First-principles data

Formula, Case, Functional, Remark, "lg(r/s⁻¹) per free surface site, gas → TS, 1 Torr, 800 °C", "lg(r/s⁻¹) per free surface site, gas → TS, 1 Torr, 1000 °C", "log10 k (s⁻¹) for barrier crossing from the adsorbed state, 400 °C", "log10 k (s⁻¹) for barrier crossing from the adsorbed state, 600 °C", "log10 k (s⁻¹) for barrier crossing from the adsorbed state, 800 °C", "log10 k (s⁻¹) for barrier crossing from the adsorbed state, 1000 °C"
clean Si(001)-(2×1), "reaction C2H4(g) → C2H4* (addition to dangling bonds; one C atom bonds to each site) at the two atoms of one dimer (bare Si and bare Si), slab model with a 2.36 nm² lateral cell", transition-state theory on rev-vdW-DF2//r2SCAN+rVV10, r2SCAN+rVV10 missed its lab check on barriers, 4.5, 4.2, 11.7, 11.8, 11.9, 11.9